Simulation summary

Calculations on an In atom (with a share of the trapped electrons; neighbours O at 2.14, 2.18, 2.22, 2.23 and 2.40 Å; nearest metal Ga at 3.06 Å; 1.94 Å from the defect) at an O vacancy (charge 0; the missing O was bonded to 2 In, 1 Ga and 1 Zn; nearest metals Ga at 1.5 Å, In at 1.9 Å, Zn at 2.0 Å, In at 2.6 Å and Ga at 3.0 Å) in amorphous InGaZnO_x (In/Ga/Zn molar ratio 3/1/2) with r2SCAN ΔSCF (remark: not checked against measurements; a learned potential made the glass) yield a core-level In 3d binding-energy shift (relative to its element's mean in the defect-free film) of -0.48 eV.
With transition-state theory on ωB97M-V//PBE0-D3(BJ), we obtain for the gas-phase reaction AlH3(NEtMe2) → AlH(NEtMe2) + H2 (remark: not checked against measurements) a log10 of the high-pressure rate constant in s⁻¹ (200 °C) of -17.2, a log10 of the high-pressure rate constant in s⁻¹ (300 °C) of -11.9 and a log10 of the high-pressure rate constant in s⁻¹ (400 °C) of -8.1.